{"formula": "gaseous Sb2", "case": "name: diantimony", "xc": "binary-encounter-Bethe (BEB) theory on G0W0 levels//ωB97X-D3(BJ)", "remark": "not checked against measurements", "electron-impact ionization rate coefficient (Maxwellian electrons, kT = 2 eV) [m³/s]": 1.4e-15, "electron-impact ionization rate coefficient (Maxwellian electrons, kT = 3 eV) [m³/s]": 7.8e-15, "electron-impact ionization rate coefficient (Maxwellian electrons, kT = 5 eV) [m³/s]": 3.5e-14, "electron-impact ionization rate coefficient (Maxwellian electrons, kT = 10 eV) [m³/s]": 1.2e-13}
{"formula": "an extra Rh atom in amorphous SiOₓ with x = 1.75", "case": "charge +3, Fermi level at mid-gap, mean over cells' lowest sites", "xc": "PBEsol on r2SCAN geometries", "remark": "not checked against measurements; the glass is a bond-switching model; charge or spin leaves the guest in some cells; an electronic state is unsure", "solution energy (against bulk Rh) [eV]": 9.51, "solution energy (against a free Rh atom) [eV]": 2.83}
{"formula": "Hg-substituted GaAs (F-43m, Ga-site dopant fraction 6.25%, dopant concentration 1.4×10²¹ cm⁻³)", "case": "periodically doped with neutral impurities, r2SCAN cell parameters from before doping, excluding SOC", "xc": "TASK on r2SCAN geometries", "remark": "not checked against measurements", "energy of the conduction valley at L relative to the band edge (undoped host) [eV]": 0.340, "change on doping in the energy of the conduction valley at L relative to the band edge [eV]": 0.017}
{"formula": "amorphous gallium-zinc oxide (1:1 Ga:Zn)", "case": "O atom (bonded to 4 Zn; 3.37 Å from the defect) at an O vacancy holding one H (charge +1; as H on metal; the missing O was bonded to 1 Ga and 3 Zn; nearest metals Zn at 1.9 Å, Zn at 1.9 Å, Ga at 2.0 Å, Zn at 2.4 Å and Zn at 3.7 Å)", "xc": "LAK on r2SCAN geometries", "remark": "such values missed their lab check; a learned potential made the glass", "quadrupole coupling C_Q of ¹⁷O [MHz]": -2.59}
{"formula": "Al(CH₃)₃ on O/Mo(110) at an O precoverage of 10.7 atoms/nm²", "case": "A = 1.12 nm²", "xc": "r2SCAN+rVV10//rev-vdW-DF2", "remark": "the same calculation in rev-vdW-DF2 missed its lab check on clean surfaces; an adsorbed state may be short-lived; it may split as it lands; the layer has a lower arrangement that the search missed", "adsorption energy (negative if bound) [eV]": -1.92}
{"formula": "bare Ru(0001) surface", "case": "band of the symmetric Ru-Ti stretch of Ti bonded to two Cl and four Ru (mixed with the symmetric Ti-Cl stretch of Cl bonded to Ru and Ti; one mode per cell) at the reacting site before the step TiCl2* → TiCl* + Cl* (earlier: TiCl4 dissociates at its bond to Cl, then the fragment gives Cl to the face), simulation cell of 1.0 nm²", "xc": "DFT-PBEsol", "remark": "such values missed their lab check in r2SCAN+rVV10", "harmonic wavenumber [cm-1]": 314}
{"formula": "silicon", "case": "Fe at a substitutional site (Fe(Si))", "xc": "r2SCAN with HSE06 band edges", "remark": "a further charge may be stable; a lower state may be missing; this method missed its lab check", "highest stable charge [e]": 1}
{"formula": "zinc blende Ge₀.₅Si₀.₅", "sg": "F4̄3m", "case": "P interstitial (Pᵢ), modeled as ordered, q = -1 defects at 1E20/cm³, no phonon scattering by electrons or holes", "xc": "r2SCAN + T-matrix and Boltzmann transport", "remark": "this method missed its lab check on dopants that give free carriers; the real, disordered material conducts heat much less well", "lattice thermal conductivity at 300 K (with only the defect's force-constant change, as if it had no mass) [W/(m K)]": 30.7}
{"formula": "alpha-Al2O3", "sg": "R-3c", "case": "C on Al's site next to Ga on Al's site, charge +2, spin 1/2, about C1 symmetry, nucleus: O with 3 Al at 1.86 to 2.02 Å, with the most spin", "xc": "hybrid DFT (HSE06)", "principal ¹⁷O hyperfine value (smallest in size) [MHz]": 67.0, "principal ¹⁷O hyperfine value (middle in size) [MHz]": 67.3, "principal ¹⁷O hyperfine value (largest in size) [MHz]": -288, "core-polarization part of the isotropic ¹⁷O hyperfine coupling [MHz]": 99.3}
{"formula": "ordered Hf₀.₅Zr₀.₅O₂", "sg": "Pc", "case": "Ga–vacancy defect pair (Ga(Hf)–Vac(O)), polar orthorhombic phase, Hf and Zr in alternate (001) planes, charge +2, spin 1/2, on the O site with 2 Hf and 1 Zr at a mean 2.11 Å, about C1 symmetry, nucleus: O with 1 Hf at 2.07 Å, 2 Zr at 2.07 to 2.19 Å and 1 Ga at 2.37 Å, 2.71 Å from the atom with the most spin", "xc": "r2SCAN on HSE06 geometries", "remark": "in a test radical the isotropic part was over 25% off the all-electron value", "isotropic ¹⁷O hyperfine coupling a [MHz]": -9.75, "axial ¹⁷O hyperfine coupling b (A∥ = a + 2b) [MHz]": -7.14}
{"formula": "N vacancy close to the GaN(11̄00)/Si₃N₄ interface", "case": "a-Si₃N₄ side, 5.2 Å from interface 2, site with 3 Si nearest neighbors", "xc": "hybrid DFT (HSE06)", "remark": "one site in one model; one charge is only metastable; this method missed its lab check; includes rebonding", "mass-weighted displacement ΔQ between the charge states (+1/-1) [amu^½ Å]": 17.5}
{"formula": "Ge_Ti in Ti₅Si₃(0001) (Si/Ti-terminated, site depth 0.2 Å)", "xc": "rev-vdW-DF2", "remark": "a whole plane shifted sideways, so it may depend on the slab's size", "height of Ge above the clean surface's top atoms [Å]": -0.33, "displacement of Ge from the lattice site [Å]": 0.31, "distance from Ge to the nearest Ti [Å]": 2.76, "distance from Ge to the nearest Si [Å]": 2.76, "Bader charge of Ge [e]": -0.65, "largest displacement of a host atom [Å]": 0.36}
{"formula": "surface reaction SiH₃SiHSiH₂_ads → SiH₃SiH_ads + SiH₂_ads at the Co/Si-terminated (110) surface of CoSi₂", "xc": "r2SCAN+rVV10//rev-vdW-DF2", "remark": "the same calculation in rev-vdW-DF2 missed its lab check; the saddle has no imaginary mode on a rigid slab; the barrier may be too low, as DFT didn't follow the whole path", "activation barrier from the adsorbed reactant [eV]": 0.24}
{"formula": "amorphous indium-zinc oxide (2:1 In:Zn)", "case": "Zn atom (bonded to 5 O at 1.97 to 2.46 Å), quenched sample no. 8, free of defects", "xc": "DFT (r2SCAN)", "remark": "such values missed their lab check; a learned potential made the glass", "quadrupole coupling C_Q of ⁶⁷Zn [MHz]": -10.8, "field-gradient asymmetry η": 0.47}
{"formula": "an O vacancy with added F near the interface of Al2O3 on GaN(0001)", "case": "1.1 Å into the amorphous Al2O3 from interface 2, the N face, (000-1), of GaN against Al2O3", "xc": "hybrid DFT (HSE06)", "remark": "one site in one model; not checked against measurements", "binding energy (positive if bound) relative to a free F atom (charge +1 before and after) [eV]": 6.89}
{"formula": "second transition state in the aqueous cleavage of the Si-Si bond of SiF2-Si on an edge of a ten-atom cage cut from silicon and capped with H, as on a (100) face (a cluster model of silicon) by OH⁻ with N(CH3)4⁺", "case": "3 further explicit waters, etchant at 1 mol/L, its parts already together, associative path; at this point: Si-Si breaks", "xc": "B3LYP-D4/C-PCM", "Si-Si distance (bond to the leaving group) [Å]": 3.485, "magnitude of the imaginary frequency [cm-1]": 39}
{"formula": "an O vacancy near the interface of amorphous SiO2 on β-Ga2O3(010)", "case": "5.3 Å into the β-Ga2O3 from interface 1, at a site bonded to 3 Ga", "xc": "hybrid DFT (HSE06)", "remark": "one site in one model", "net spin moment (charge state +1) [μB]": 1, "shortest distance across the vacancy, Ga-Ga (charge state +1) [Å]": 3.26, "largest Hirshfeld spin of one atom, on Ga (charge state +1) [μB]": 0.40}
{"formula": "elementary step *CH₂CCHCCH₂ → *CH₂CCHCCH + *H on the Ni/Si-terminated (010) facet of NiSi in the cell setting with b < a < c", "xc": "optB88-vdW//rev-vdW-DF2", "remark": "the same calculation in rev-vdW-DF2 missed its lab check; the barrier may be too low, as DFT didn't follow the whole path", "activation barrier from the adsorbed reactant [eV]": 1.31}
{"formula": "amorphous indium-gallium oxide (2:1 In:Ga)", "case": "In atom (bonded to 6 O; to 7 O without the defect; 2.43 Å from the defect) at an O vacancy holding one H (charge +1; as H on metal; the missing O was bonded to 2 In and 2 Ga; nearest metals Ga at 1.8 Å, In at 2.2 Å, Ga at 2.3 Å, In at 2.4 Å and Ga at 3.4 Å)", "xc": "LAK on r2SCAN geometries", "remark": "such values missed their lab check, which had only other elements; a learned potential made the glass; the structure isn't a minimum in HSE06", "quadrupole coupling C_Q of ¹¹⁵In [MHz]": -271}
{"formula": "MoBr₄(a) → MoBr₃(a) + Br(a) on Si-terminated Mo₃Si(110) predosed to a coverage of 5.9 I atoms/nm²", "case": "A = 1.35 nm²", "xc": "rev-vdW-DF2", "Mo-Br distance in the transition state (breaking bond) [Å]": 3.79, "magnitude of the transition state's imaginary frequency (rigid slab) [cm-1]": 10, "net Bader charge on the adsorbate in the transition state [e]": -0.33, "zero-point correction to the forward barrier [eV]": 0.00}
{"formula": "single adatom of Zr at a step of type A (square microfacet) on Cu(111)", "xc": "r2SCAN+rVV10", "remark": "this method missed its lab check on metal adatoms; the adatom is metastable, as it's lower once it enters or rearranges the surface", "adsorption energy at the step's foot, from the free atom (negative if bound) [eV]": -5.271}
{"formula": "interstitial H near the interface of SiO2 on Si(111)", "case": "2.0 Å into the amorphous SiO2 from interface 1, bonded to 1 O at charge +1, bonded to 1 Si at charge -1", "xc": "hybrid DFT (HSE06)", "remark": "one site in one model; its rebonding leaves an atom further out short of a bond; the defect moves or rebonds away from this site; its depth differs with its charge; this method missed its lab check; includes rebonding", "vertical level above valence band of Si (charge -1 to 0) [eV]": 0.34, "relaxation energy after the vertical transition (charge -1 to 0) [eV]": 0.63, "mass-weighted displacement ΔQ between the charge states (0/-1) [amu^½ Å]": 5.0}
{"formula": "Al(iPr-amd)I2 adsorbed on Al/Cu-terminated η2-CuAl(001) (axes b < c < a)", "case": "iPr-amd: N,N'-diisopropylacetamidinate", "xc": "rev-vdW-DF2", "remark": "some starts fell apart, so it may be short-lived", "Al-N bond length within the adsorbate [Å]": 1.92, "longest Al-I bond length within the adsorbate [Å]": 2.76}
{"formula": "zinc-blende InAs", "sg": "F-43m", "case": "Sb on In's site, charge +2", "xc": "PBEsol (partly with r2SCAN force constants) + T-matrix", "remark": "not checked against measurements; the defect's scattering is probably a little low; a charged defect's resonance can depend on the cell's size; the host's gap nearly or wholly closes in this functional", "lowest resonant phonon-scattering frequency (sharp or broad, from the scattering phase shifts) [THz]": 2.2}